Compound	Space group	System	Method	Remark	Result
CdAg$_4$Ba	Cmmm	spin-orbit: if heavy	phonons alone in r²SCAN, at 300 K	-	phonon-limited electrical resistivity at room temperature (r2SCAN, including any spin-orbit correction) 16.93 μΩ·cm; electron MFP at room temperature (r²SCAN, incl. SOC correction if any) 8.7 nm
Ag$_2$Pd$_2$Lu	Cmmm	spin-orbit: if heavy	the Boltzmann equation for a metal (on r²SCAN's electron-phonon coupling, with PBEsol's spin-orbit correction)	-	phonon-limited electrical resistivity at room temperature (r2SCAN, including any spin-orbit correction) 6.86 μΩ·cm; ρ$_{ph}$(300 K) along the best-conducting direction (r2SCAN, SOC-corrected where applicable) 4.68 μΩ·cm; resistivity anisotropy ρ$_{max}$/ρ$_{min}$ (r2SCAN, with any spin-orbit correction) 2.27; electron MFP at room temperature (r²SCAN, incl. SOC correction if any) 41.3 nm; r2SCAN Drude scattering time τ of electrons at room temperature, including any SOC correction 46.5 fs; 300 K resistivity of 8-nm-wide square nanowires from r2SCAN, corrected for spin-orbit interaction where applicable 16.3 μΩ·cm
Na4ScAs	I4/mmm	spin-orbit: if heavy	phonons alone in r²SCAN, at 300 K	-	phonon-limited electrical resistivity at room temperature (r2SCAN, including any spin-orbit correction) 11.31 μΩ·cm; electron MFP at room temperature (r²SCAN, incl. SOC correction if any) 20.6 nm
HfZrGa6	I4mm	spin-orbit: if heavy	the Boltzmann equation for a metal (on r²SCAN's electron-phonon coupling, with PBEsol's spin-orbit correction)	-	phonon-limited electrical resistivity at room temperature (r2SCAN, including any spin-orbit correction) 13.82 μΩ·cm; ρ$_{ph}$(300 K) along the best-conducting direction (r2SCAN, SOC-corrected where applicable) 11.24 μΩ·cm; resistivity anisotropy ρ$_{max}$/ρ$_{min}$ (r2SCAN, with any spin-orbit correction) 2.27; electron MFP at room temperature (r²SCAN, incl. SOC correction if any) 13.9 nm; r2SCAN Drude scattering time τ of electrons at room temperature, including any SOC correction 14.3 fs; 300 K resistivity of 8-nm-wide square nanowires from r2SCAN, corrected for spin-orbit interaction where applicable 29.0 μΩ·cm
YTaB4	P6/mmm	spin-orbit: if heavy	the Boltzmann equation for a metal (on r²SCAN's electron-phonon coupling, with PBEsol's spin-orbit correction)	-	phonon-limited electrical resistivity at room temperature (r2SCAN, including any spin-orbit correction) 9.12 μΩ·cm; ρ$_{ph}$(300 K) along the best-conducting direction (r2SCAN, SOC-corrected where applicable) 7.67 μΩ·cm; resistivity anisotropy ρ$_{max}$/ρ$_{min}$ (r2SCAN, with any spin-orbit correction) 1.91; electron MFP at room temperature (r²SCAN, incl. SOC correction if any) 23.0 nm; Drude scattering time τ at room temperature 26.8 fs; 300 K resistivity of 8-nm-wide square nanowires from r2SCAN, corrected for spin-orbit interaction where applicable 24.3 μΩ·cm
Mg$_2$AcSi$_2$	P4/mmm	spin-orbit: if heavy	the Boltzmann equation for a metal (on r²SCAN's electron-phonon coupling, with PBEsol's spin-orbit correction)	-	phonon-limited electrical resistivity at room temperature (r2SCAN, including any spin-orbit correction) 21.00 μΩ·cm; ρ$_{ph}$(300 K) along the best-conducting direction (r2SCAN, SOC-corrected where applicable) 17.70 μΩ·cm; resistivity anisotropy ρ$_{max}$/ρ$_{min}$ (r2SCAN, with any spin-orbit correction) 1.89; electron MFP at room temperature (r²SCAN, incl. SOC correction if any) 11.8 nm; r2SCAN Drude scattering time τ of electrons at room temperature, including any SOC correction 15.4 fs; 300 K resistivity of 8-nm-wide square nanowires from r2SCAN, corrected for spin-orbit interaction where applicable 43.4 μΩ·cm
Mg$_4$O	R$\bar{3}$m	spin-orbit: if heavy	phonons alone in r²SCAN, at 300 K	-	phonon-limited electrical resistivity at room temperature (r2SCAN, including any spin-orbit correction) 7.24 μΩ·cm; electron MFP at room temperature (r²SCAN, incl. SOC correction if any) 19.9 nm
NiCu3Zn2	P4/mmm	spin-orbit: if heavy	phonons alone in r²SCAN, at 300 K	-	phonon-limited electrical resistivity at room temperature (r2SCAN, including any spin-orbit correction) 3.42 μΩ·cm; electron MFP at room temperature (r²SCAN, incl. SOC correction if any) 27.9 nm
InLaSb$_2$	P2$_1$/m	spin-orbit: if heavy	the Boltzmann equation for a metal (on r²SCAN's electron-phonon coupling, with PBEsol's spin-orbit correction)	-	phonon-limited electrical resistivity at room temperature (r2SCAN, including any spin-orbit correction) 49.06 μΩ·cm; phonon-limited electrical resistivity at room temperature in the lowest-resistivity direction 28.96 μΩ·cm; electrical resistivity anisotropy ratio (max/min) 11.43; electron MFP at room temperature (r²SCAN, incl. SOC correction if any) 7.0 nm; r2SCAN Drude scattering time τ of electrons at room temperature, including any SOC correction 7.4 fs; 300 K resistivity of 8-nm-wide square nanowires from r2SCAN, corrected for spin-orbit interaction where applicable 50.4 μΩ·cm
Sc$_2$SbTe	Pmma	spin-orbit: if heavy	the Boltzmann equation for a metal (on r²SCAN's electron-phonon coupling, with PBEsol's spin-orbit correction)	-	phonon-limited electrical resistivity at room temperature (r2SCAN, including any spin-orbit correction) 24.58 μΩ·cm; phonon-limited electrical resistivity at room temperature in the lowest-resistivity direction 17.26 μΩ·cm; electrical resistivity anisotropy ratio (max/min) 1.91; electron MFP at room temperature (r²SCAN, incl. SOC correction if any) 9.8 nm; r2SCAN Drude scattering time τ of electrons at room temperature, including any SOC correction 20.7 fs; 300 K resistivity of 8-nm-wide square nanowires from r2SCAN, corrected for spin-orbit interaction where applicable 31.9 μΩ·cm
HfPd5Al2	I4/mmm	spin-orbit: if heavy	the Boltzmann equation for a metal (on r²SCAN's electron-phonon coupling, with PBEsol's spin-orbit correction)	-	phonon-limited electrical resistivity at room temperature (r2SCAN, including any spin-orbit correction) 18.13 μΩ·cm; phonon-limited electrical resistivity at room temperature in the lowest-resistivity direction 14.59 μΩ·cm; electrical resistivity anisotropy ratio (max/min) 2.41; electron MFP at room temperature (r²SCAN, incl. SOC correction if any) 12.3 nm; r2SCAN Drude scattering time τ of electrons at room temperature, including any SOC correction 18.6 fs; 300 K resistivity of 8-nm-wide square nanowires from r2SCAN, corrected for spin-orbit interaction where applicable 28.1 μΩ·cm
Ca$_2$Na$_2$N	P$\bar{3}$m1	spin-orbit: if heavy	phonons alone in r²SCAN, at 300 K	-	phonon-limited electrical resistivity at room temperature (r2SCAN, including any spin-orbit correction) 6.49 μΩ·cm; electron MFP at room temperature (r²SCAN, incl. SOC correction if any) 32.8 nm
CdZr$_2$C	R$\bar{3}$m	spin-orbit: if heavy	phonons alone in r²SCAN, at 300 K	-	phonon-limited electrical resistivity at room temperature (r2SCAN, including any spin-orbit correction) 34.07 μΩ·cm; electron MFP at room temperature (r²SCAN, incl. SOC correction if any) 6.8 nm
ZnAg$_3$Pd$_2$	P4/mmm	spin-orbit: if heavy	phonons alone in r²SCAN, at 300 K	-	phonon-limited electrical resistivity at room temperature (r2SCAN, including any spin-orbit correction) 2.58 μΩ·cm; electron MFP at room temperature (r²SCAN, incl. SOC correction if any) 46.2 nm
AlTiSi	Cmcm	spin-orbit: if heavy	phonons alone in r²SCAN, at 300 K	-	phonon-limited electrical resistivity at room temperature (r2SCAN, including any spin-orbit correction) 14.38 μΩ·cm; electron MFP at room temperature (r²SCAN, incl. SOC correction if any) 11.7 nm
Rb$_5$O	P4/mbm	spin-orbit: if heavy	phonons alone in r²SCAN, at 300 K	relaxed again to a volume 9% larger than its try's	phonon-limited electrical resistivity at room temperature (r2SCAN, including any spin-orbit correction) 12.92 μΩ·cm; electron MFP at room temperature (r²SCAN, incl. SOC correction if any) 32.9 nm
Ru$_2$Tc$_2$Nb$_3$ScH	P4/mmm	spin-orbit: if heavy	phonons alone in r²SCAN, at 300 K	-	phonon-limited electrical resistivity at room temperature (r2SCAN, including any spin-orbit correction) 29.50 μΩ·cm; electron MFP at room temperature (r²SCAN, incl. SOC correction if any) 7.6 nm
Al$_4$Li$_5$	P$\bar{3}$m1	spin-orbit: if heavy	phonons alone in r²SCAN, at 300 K	-	phonon-limited electrical resistivity at room temperature (r2SCAN, including any spin-orbit correction) 9.98 μΩ·cm; electron MFP at room temperature (r²SCAN, incl. SOC correction if any) 23.7 nm
TiCo4Be3	Im-3m	spin-orbit: if heavy	phonons alone in r²SCAN, at 300 K	-	phonon-limited electrical resistivity at room temperature (r2SCAN, including any spin-orbit correction) 8.27 μΩ·cm; electron MFP at room temperature (r²SCAN, incl. SOC correction if any) 14.8 nm
La3Ru2P2O4	I4/mmm	spin-orbit: if heavy	phonons alone in r²SCAN, at 300 K	-	phonon-limited electrical resistivity at room temperature (r2SCAN, including any spin-orbit correction) 30.68 μΩ·cm; electron MFP at room temperature (r²SCAN, incl. SOC correction if any) 12.6 nm
MgZrH4	R-3m	spin-orbit: if heavy	phonons alone in r²SCAN, at 300 K	-	phonon-limited electrical resistivity at room temperature (r2SCAN, including any spin-orbit correction) 18.82 μΩ·cm; electron MFP at room temperature (r²SCAN, incl. SOC correction if any) 14.8 nm
AlNbTiB$_6$	P$\bar{6}$m2	spin-orbit: if heavy	phonons alone in r²SCAN, at 300 K	-	phonon-limited electrical resistivity at room temperature (r2SCAN, including any spin-orbit correction) 14.73 μΩ·cm; electron MFP at room temperature (r²SCAN, incl. SOC correction if any) 13.2 nm
Zr$_3$MgP$_4$	Pm$\bar{3}$m	spin-orbit: if heavy	phonons alone in r²SCAN, at 300 K	-	phonon-limited electrical resistivity at room temperature (r2SCAN, including any spin-orbit correction) 29.91 μΩ·cm; electron MFP at room temperature (r²SCAN, incl. SOC correction if any) 5.8 nm
TiMoSi4	F222	spin-orbit: if heavy	phonons alone in r²SCAN, at 300 K	-	phonon-limited electrical resistivity at room temperature (r2SCAN, including any spin-orbit correction) 25.88 μΩ·cm; electron MFP at room temperature (r²SCAN, incl. SOC correction if any) 10.1 nm
MgSc$_4$B$_6$	Cmmm	spin-orbit: if heavy	phonons alone in r²SCAN, at 300 K	-	phonon-limited electrical resistivity at room temperature (r2SCAN, including any spin-orbit correction) 25.18 μΩ·cm; electron MFP at room temperature (r²SCAN, incl. SOC correction if any) 7.4 nm
ZnPd$_3$	P4/mmm	spin-orbit: if heavy	phonons alone in r²SCAN, at 300 K	-	phonon-limited electrical resistivity at room temperature (r2SCAN, including any spin-orbit correction) 4.41 μΩ·cm; electron MFP at room temperature (r²SCAN, incl. SOC correction if any) 26.0 nm
PdMg$_5$Ca	Cmcm	spin-orbit: if heavy	phonons alone in r²SCAN, at 300 K	-	phonon-limited electrical resistivity at room temperature (r2SCAN, including any spin-orbit correction) 10.75 μΩ·cm; electron MFP at room temperature (r²SCAN, incl. SOC correction if any) 15.0 nm
TaScCN	P4/nmm	spin-orbit: if heavy	the Boltzmann equation for a metal (on r²SCAN's electron-phonon coupling, with PBEsol's spin-orbit correction)	-	phonon-limited electrical resistivity at room temperature (r2SCAN, including any spin-orbit correction) 28.35 μΩ·cm; phonon-limited electrical resistivity at room temperature in the lowest-resistivity direction 19.48 μΩ·cm; electrical resistivity anisotropy ratio (max/min) 16.26; electron MFP at room temperature (r²SCAN, incl. SOC correction if any) 6.9 nm; r2SCAN Drude scattering time τ of electrons at room temperature, including any SOC correction 7.4 fs; 300 K resistivity of 8-nm-wide square nanowires from r2SCAN, corrected for spin-orbit interaction where applicable 32.8 μΩ·cm
Sc4P3S	Pm-3m	spin-orbit: if heavy	phonons alone in r²SCAN, at 300 K	-	phonon-limited electrical resistivity at room temperature (r2SCAN, including any spin-orbit correction) 15.18 μΩ·cm; electron MFP at room temperature (r²SCAN, incl. SOC correction if any) 15.4 nm
AlB2-type HfB$_2$	-	spin-orbit: if heavy	the Boltzmann equation for a metal (on r²SCAN's electron-phonon coupling, with PBEsol's spin-orbit correction)	-	phonon-limited electrical resistivity at room temperature (r2SCAN, including any spin-orbit correction) 5.58 μΩ·cm; ρ$_{ph}$(300 K) along the best-conducting direction (r2SCAN, SOC-corrected where applicable) 5.28 μΩ·cm; resistivity anisotropy ρ$_{max}$/ρ$_{min}$ (r2SCAN, with any spin-orbit correction) 1.19; electron MFP at room temperature (r²SCAN, incl. SOC correction if any) 43.8 nm; r2SCAN Drude scattering time τ of electrons at room temperature, including any SOC correction 41.0 fs; 300 K resistivity of 8-nm-wide square nanowires from r2SCAN, corrected for spin-orbit interaction where applicable 28.9 μΩ·cm
HfSiAs	P4/nmm	spin-orbit: if heavy	the Boltzmann equation for a metal (on r²SCAN's electron-phonon coupling, with PBEsol's spin-orbit correction)	-	phonon-limited electrical resistivity at room temperature (r2SCAN, including any spin-orbit correction) 19.39 μΩ·cm; ρ$_{ph}$(300 K) along the best-conducting direction (r2SCAN, SOC-corrected where applicable) 14.24 μΩ·cm; resistivity anisotropy ρ$_{max}$/ρ$_{min}$ (r2SCAN, with any spin-orbit correction) 4.93; electron MFP at room temperature (r²SCAN, incl. SOC correction if any) 8.9 nm; r2SCAN Drude scattering time τ of electrons at room temperature, including any SOC correction 9.8 fs; 300 K resistivity of 8-nm-wide square nanowires from r2SCAN, corrected for spin-orbit interaction where applicable 30.5 μΩ·cm
AlZn$_2$Rh$_3$	P4/mmm	spin-orbit: if heavy	phonons alone in r²SCAN, at 300 K	-	phonon-limited electrical resistivity at room temperature (r2SCAN, including any spin-orbit correction) 4.15 μΩ·cm; electron MFP at room temperature (r²SCAN, incl. SOC correction if any) 25.7 nm